crystal, space group, case, functional, volume [Å³/atom]
Zn4SSe2Te, C2/m, -, HISS, 20
cubic Ga2 O1 Sc6, Fm-3m, -, DFT-LDA, 17
rhombohedral Al1 Cu1 Te2, R3m, +4.5% uniaxial strain along [1-100], PET-OMAD-S (machine-learned potential), 27
tetragonal C1 O1 Ti2, P4/mmm, -, HSE06 hybrid DFT, 10
monoclinic Au2 C2 N2 O1 S1, Pm, -, optPBE-vdW, 19
rhombohedral B2 H6 Ra1, R3m, -, r2SCAN+SOC, 12
trigonal Ge1 O6 Si1 Sn1, P312, -, r2SCAN meta-GGA, 10
spinel Ge2SiN4, -, +1% biaxial strain in the (111) plane, DFT (PBEsol), 10